Simulation summary

orthorhombic CoPt₃O₆ (space group Cmmm), (021) surface, 2 O termination above O
functional: r2SCAN+U
surface energy γ: 1.37 J m-2

tetragonal Ti₅GaSb₂ (space group I4/mcm), (110) surface, 2 Ti termination above Sb
functional: r²SCAN
electron work function: 3.83 eV

monoclinic Cd₃Se₂S (space group Cc), F_Se, site 4a at 0.38 0.25 0.63, in the growth that favours it most
functional: r2SCAN+rVV10 with HSE06 band edges
charge-state +1 formation energy (EF at the VB maximum): -0.14 eV
charge-state 0 formation energy (EF at the VB maximum): 1.53 eV
charge-state -1 formation energy (EF at the VB maximum): 3.23 eV

monoclinic Bi₂CuSbO₆ (space group P2₁/c), N_O, site 4e at 0.36 0.05 0.23, in the growth that favours it most
functional: r2SCAN with HSE06 band edges
remark: further charges may be stable
charge-state 0 formation energy (EF at the VB maximum): 3.03 eV
charge-state -1 formation energy (EF at the VB maximum): 3.74 eV

orthorhombic CaAl₄S₇ (space group Pmn2₁), Al_Ca, in the growth that favours it most
functional: r2SCAN with HSE06 band edges
formation energy with the Fermi level at midgap: 0.83 eV

SrMgCo2F8 (space group P2/m), (10-1) surface, ending in F over F and 2 F, from the bulk band edges
functional: r2SCAN+U
valence band maximum below the vacuum level: 6.76 eV

rhombohedral FeCrO₃ (space group R3̄), (101̄1) surface, O termination above Fe
functional: r2SCAN+U
m_loc of the uppermost Fe sites: 3.57 μ_B
m_loc of the uppermost Cr sites: 2.12 μ_B

monoclinic Zn₂MoO₄(TeO₃) (space group P2₁), Li_Zn, site 2a at 0.02 0 0.26, in the growth that favours it most
functional: r2SCAN with HSE06 band edges
formation energy with the Fermi level at midgap: 0.49 eV

rhombohedral CdGaAsS (space group R3m), C_As
functional: HSE06
ε(0/1-) − Ev: 0.04 eV
Ec − ε(0/1-): 1.35 eV

orthorhombic Er₂HfS₅ (space group Pnma), V_S, site 8d at 0.1 0.04 0.66
functional: r2SCAN with HSE06 band edges
remark: further charges may be stable
number of unpaired electrons in the +2 charge state: 0.00
number of unpaired electrons in the +1 charge state: 1

Co5Al6 (space group Immm), (001) surface, ending in Co over CoAl2
functional: r²SCAN
Δz of surface Co (positive away from the slab center): -0.05 Å

cubic Mn₂CoAl (space group F4̄3m), (110) surface, Mn₂CoAl termination above Mn₂CoAl
functional: r²SCAN
surface energy γ: 2.11 J m-2

Ba6Ni5O15 (space group R32), (10-11) surface, ending in O over BaO, from the bulk band edges
functional: r2SCAN+U
valence band maximum below the vacuum level: 4.52 eV

Mn2Ni4GaAl (space group P4/mmm), (001) surface, ending in MnGa over 2 Ni
functional: r²SCAN
electron work function: 4.06 eV

Cu3Mo2O9 (space group P-1)
functional: r²SCAN
shortest Mo–O bond length: 1.74 Å
shortest Cu–O bond length: 1.90 Å

wolframite-type ScTaO₄, Cl_O, site 4g at 0.24 0.12 0.59
functional: HSE06
remark: further charges may be stable
ε(1+/1-) − Ev: 4.80 eV
Ec − ε(1+/1-): 1.02 eV